Computed values

DFT-r2SCAN run on Rh₃Ta₄ (space group No. 191), neutral Rh vacancy (VRh), 28-atom host supercell finished: mean radial shift ⟨Δr⟩ of the defect's first neighbours (negative if inward) = -0.023 angstrom, largest displacement magnitude among host-lattice atoms = 0.106 angstrom
DFT-PBEsol run on Ir₂Fe (space group No. 11), neutral Fe vacancy (VFe), 24-atom host supercell finished: mean radial shift ⟨Δr⟩ of the defect's first neighbours (negative if inward) = -0.011 angstrom, largest displacement magnitude among host-lattice atoms = 0.040 angstrom
DFT-r2SCAN run on Al₁₀Nb₃Ti₃ (space group No. 65), neutral Ti-on-Al antisite (TiAl) (next to 8 Al and 4 Nb), 32-atom host supercell finished: mean radial shift ⟨Δr⟩ of the defect's first neighbours (negative if inward) = 0.004 angstrom, largest displacement magnitude among host-lattice atoms = 0.054 angstrom
DFT-r2SCAN run on SnAg₁₄Ge (space group No. 38), neutral Ag vacancy (VAg) (site 3 of 7), 32-atom host supercell finished: mean radial shift ⟨Δr⟩ of the defect's first neighbours (negative if inward) = -0.027 angstrom, largest displacement magnitude among host-lattice atoms = 0.086 angstrom
DFT-r2SCAN run on AlRh₃Ca₂Si₄ (space group No. 115), neutral Ca vacancy (VCa), 30-atom host supercell finished: mean radial shift ⟨Δr⟩ of the defect's first neighbours (negative if inward) = -0.022 angstrom, largest displacement magnitude among host-lattice atoms = 0.100 angstrom
DFT-r2SCAN run on barium thiosilicate (space group No. 11), neutral Ba vacancy (VBa) (11-fold site), 28-atom host supercell finished: mean radial shift ⟨Δr⟩ of the defect's first neighbours (negative if inward) = 0.048 angstrom, largest displacement magnitude among host-lattice atoms = 0.236 angstrom
DFT-r2SCAN run on InCa₅Si₂ (space group No. 69), neutral Ca vacancy (VCa) (7-fold site), 32-atom host supercell finished: mean radial shift ⟨Δr⟩ of the defect's first neighbours (negative if inward) = -0.023 angstrom, largest displacement magnitude among host-lattice atoms = 0.325 angstrom
DFT-r2SCAN run on Al₅AuIrLa (space group No. 44), neutral Au-on-Ir antisite (AuIr), 32-atom host supercell finished: mean radial shift ⟨Δr⟩ of the defect's first neighbours (negative if inward) = 0.073 angstrom, largest displacement magnitude among host-lattice atoms = 0.114 angstrom
DFT-r2SCAN run on Sn₂Au₃Ca₂ (space group No. 12), neutral Ca-on-Au antisite (CaAu) (3-fold site), 42-atom host supercell finished: mean radial shift ⟨Δr⟩ of the defect's first neighbours (negative if inward) = -0.050 angstrom, largest displacement magnitude among host-lattice atoms = 0.398 angstrom
DFT-r2SCAN run on Sn₄Zn₃AgBa₂ (space group No. 115), neutral Sn-on-Zn antisite (SnZn) (4-fold site), 30-atom host supercell finished: mean radial shift ⟨Δr⟩ of the defect's first neighbours (negative if inward) = 0.146 angstrom, largest displacement magnitude among host-lattice atoms = 0.147 angstrom
DFT-r2SCAN run on RhCsSe₂ (space group No. 160), neutral Se vacancy (VSe) (site 1 of 2), 28-atom host supercell finished: mean radial shift ⟨Δr⟩ of the defect's first neighbours (negative if inward) = 0.011 angstrom, largest displacement magnitude among host-lattice atoms = 0.054 angstrom
DFT-r2SCAN run on Fe₈Mn₃Si₅ (space group No. 221), neutral Si vacancy (VSi) (site 2 of 3), 32-atom host supercell (remark: doubtful) finished: mean radial shift ⟨Δr⟩ of the defect's first neighbours (negative if inward) = -0.025 angstrom, largest displacement magnitude among host-lattice atoms = 0.025 angstrom
DFT-r2SCAN run on In₄Co₂Sc₃ (space group No. 174), neutral Co vacancy (VCo) (9-fold site), 27-atom host supercell finished: mean radial shift ⟨Δr⟩ of the defect's first neighbours (negative if inward) = -0.007 angstrom, largest displacement magnitude among host-lattice atoms = 0.083 angstrom
DFT-r2SCAN run on AlGaIn₂As₄ (space group No. 115), neutral In vacancy (VIn), 32-atom host supercell finished: mean radial shift ⟨Δr⟩ of the defect's first neighbours (negative if inward) = -0.255 angstrom, largest displacement magnitude among host-lattice atoms = 0.266 angstrom
DFT-PBEsol run on Cd₅Pb₂Te₇ (space group No. 1), neutral Te vacancy (VTe) (site 1 of 7), 28-atom host supercell finished: mean radial shift ⟨Δr⟩ of the defect's first neighbours (negative if inward) = -0.239 angstrom, largest displacement magnitude among host-lattice atoms = 0.868 angstrom
DFT-r2SCAN run on Na₂RbCsS₂ (space group No. 99), neutral Na vacancy (VNa), 48-atom host supercell finished: mean radial shift ⟨Δr⟩ of the defect's first neighbours (negative if inward) = 0.176 angstrom, largest displacement magnitude among host-lattice atoms = 0.308 angstrom
DFT-PBEsol run on Ge₃SSeTe (space group No. 8), neutral S-on-Se antisite (SSe), 24-atom host supercell finished: mean radial shift ⟨Δr⟩ of the defect's first neighbours (negative if inward) = -0.047 angstrom, largest displacement magnitude among host-lattice atoms = 0.092 angstrom
DFT-r2SCAN run on La4SbSe2S (space group Imma), neutral La vacancy (next to 2 S, 1 Sb and 3 Se), 32-atom cell finished: mean radial shift ⟨Δr⟩ of the defect's first neighbours (negative if inward) = 0.045 angstrom, largest displacement magnitude among host-lattice atoms = 0.144 angstrom
DFT-r2SCAN run on KLuW (space group No. 15), neutral O vacancy (VO) (site 2 of 4), 24-atom host supercell finished: mean radial shift ⟨Δr⟩ of the defect's first neighbours (negative if inward) = 0.182 angstrom, largest displacement magnitude among host-lattice atoms = 0.323 angstrom
DFT-r2SCAN run on Sn₃Ca₉O₂ (space group No. 164), neutral Sn vacancy (VSn) (site 2 of 2), 28-atom host supercell finished: mean radial shift ⟨Δr⟩ of the defect's first neighbours (negative if inward) = 0.040 angstrom, largest displacement magnitude among host-lattice atoms = 0.712 angstrom
DFT-r2SCAN run on Al₃CuNb₂ (space group No. 166), neutral Cu-on-Al antisite (CuAl), 24-atom host supercell finished: mean radial shift ⟨Δr⟩ of the defect's first neighbours (negative if inward) = -0.053 angstrom, largest displacement magnitude among host-lattice atoms = 0.082 angstrom
DFT-r2SCAN run on Hf2InC MAX phase (space group P63/mmc), neutral Hf vacancy, 32-atom cell finished: mean radial shift ⟨Δr⟩ of the defect's first neighbours (negative if inward) = 0.115 angstrom, largest displacement magnitude among host-lattice atoms = 0.116 angstrom
DFT-r2SCAN run on BiPd₆La (space group No. 123), neutral Pd vacancy (VPd) (next to 4 La and 8 Pd), 32-atom host supercell finished: mean radial shift ⟨Δr⟩ of the defect's first neighbours (negative if inward) = -0.010 angstrom, largest displacement magnitude among host-lattice atoms = 0.086 angstrom
r2SCAN+D3(BJ) run on TiHfS₂Se₂ (space group No. 10), neutral Se vacancy (VSe), 24-atom host supercell finished: mean radial shift ⟨Δr⟩ of the defect's first neighbours (negative if inward) = 0.317 angstrom, largest displacement magnitude among host-lattice atoms = 0.352 angstrom
DFT-r2SCAN run on Ir₃HfCa₂ (space group No. 194), neutral Hf-on-Ir antisite (HfIr), 36-atom host supercell finished: mean radial shift ⟨Δr⟩ of the defect's first neighbours (negative if inward) = 0.044 angstrom, largest displacement magnitude among host-lattice atoms = 0.226 angstrom
DFT-r2SCAN run on Cu₄Ni₅ (space group No. 139), neutral Cu-on-Ni antisite (CuNi) (next to 6 Cu and 6 Ni), 27-atom host supercell finished: mean radial shift ⟨Δr⟩ of the defect's first neighbours (negative if inward) = 0.009 angstrom, largest displacement magnitude among host-lattice atoms = 0.025 angstrom
DFT-r2SCAN run on W2Sn2S7Se (space group Cm), neutral Sn-on-W antisite, 36-atom cell finished: mean radial shift ⟨Δr⟩ of the defect's first neighbours (negative if inward) = 0.219 angstrom, largest displacement magnitude among host-lattice atoms = 0.733 angstrom
DFT-r2SCAN run on FeRh2Pt (space group P4/mmm), neutral Fe vacancy, 32-atom cell finished: mean radial shift ⟨Δr⟩ of the defect's first neighbours (negative if inward) = -0.015 angstrom, largest displacement magnitude among host-lattice atoms = 0.019 angstrom
DFT-r2SCAN run on Al₂IrRu₃Ti₂ (space group No. 123), neutral Ti vacancy (VTi), 32-atom host supercell finished: mean radial shift ⟨Δr⟩ of the defect's first neighbours (negative if inward) = -0.021 angstrom, largest displacement magnitude among host-lattice atoms = 0.091 angstrom
DFT-r2SCAN run on ZnRh₂Ba (space group No. 160), neutral Zn vacancy (VZn), 32-atom host supercell finished: mean radial shift ⟨Δr⟩ of the defect's first neighbours (negative if inward) = -0.034 angstrom, largest displacement magnitude among host-lattice atoms = 0.289 angstrom
DFT-r2SCAN run on Au₁₅Pt (space group No. 187), neutral Pt-on-Au antisite (PtAu) (site 5 of 5), 32-atom host supercell finished: mean radial shift ⟨Δr⟩ of the defect's first neighbours (negative if inward) = -0.019 angstrom, largest displacement magnitude among host-lattice atoms = 0.047 angstrom
DFT-r2SCAN run on GaAu₄La₂Si₃ (space group No. 115), neutral Au vacancy (VAu) (site 3 of 3), 30-atom host supercell finished: mean radial shift ⟨Δr⟩ of the defect's first neighbours (negative if inward) = -0.316 angstrom, largest displacement magnitude among host-lattice atoms = 0.673 angstrom